Computed values

Task: estimate the HISS result for the (110) Al4Cu5 surface [I4/mmm, #139] (d_slab = 5.6 Å) (remark: doubtful: the k-mesh, or the interpolation on it, may be too coarse).
Answer: E_vac − EF 4.3 eV

Q: What does rVV10 give for a sheet of VSb3Se8 [R-3m] (2 layers)?
A: The E_vac − EF is 5.7 eV.

Q: What does SOGGA give for a (11-20) film of PdSe2 (about 8 Å thick, with Mo for the outermost Pd)?
A: The E_vac − EF is 5.1 eV.

Q: What does HSE06 hybrid DFT give for the (100) Ba2InMg6 surface [C2/m, #12] (d_slab = 21.2 Å)?
A: The E_vac − EF is 2.6 eV.

Task: estimate the r2SCAN meta-GGA result for a (110) thin film of CuMoZr2 (around 7 angstroms thick, outermost copper swapped out for gold).
Answer: E_vac − EF 4.3 eV

Q: What does DFT (PBEsol) give for the (010) AgAu2In2 surface [Pmmn, #59] (d_slab = 9.3 Å) (remark: doubtful)?
A: The E_vac − EF is 4.4 eV.

Task: estimate the BEEF-vdW result for the (100) Au3InSb2 surface [I4/mmm, #139] (d_slab = 7.9 Å).
Answer: E_vac − EF 4.8 eV

Task: estimate the vdW-DF3-opt1 result for the (11-20) surface of BaPd2Ge [P63/mmc] (4.4 Å film) (remark: doubtful).
Answer: E_vac − EF 3.6 eV

Q: What does r2SCAN+SOC give for the (001) surface of HfAg [P4/nmm] (19.6 Å film)?
A: The E_vac − EF is 4.3 eV.

Task: estimate the r2SCAN+SOC result for the (111) ordered W0.5Mo0.5 surface [Fd-3m, #227] (d_slab = 14.5 Å).
Answer: E_vac − EF 4.2 eV

Task: estimate the AM05 result for a (100) thin film of BCPdY (around 9 Å in thickness, indices relative to the ordered structure's axes, outermost Pd exchanged for Cu).
Answer: E_vac − EF 3.1 eV

Q: What does vdW-DF-cx give for the (010) La3Pd2Sn4 surface [C2/m, #12] (d_slab = 4.7 Å)?
A: The E_vac − EF is 2.8 eV.

Task: estimate the MS0 result for the (10-10) surface of NbCr2 [P63/mmc] (12.6 Å film).
Answer: E_vac − EF 4.0 eV

Q: What does r2SCAN meta-GGA give for the (110) CuHfTi surface [I4mm, #107] (d_slab = 8.6 Å)?
A: The E_vac − EF is 4.0 eV.

Task: estimate the r2SCAN+SOC result for the (11-20) LaMg8Sb6 surface [R-3, #148] (d_slab = 8.1 Å).
Answer: E_vac − EF 4.1 eV

Q: What does r2SCAN+rVV10+SOC give for the (110) IrPtW2 surface [P4/mmm, #123] (d_slab = 3.9 Å)?
A: The E_vac − EF is 4.8 eV.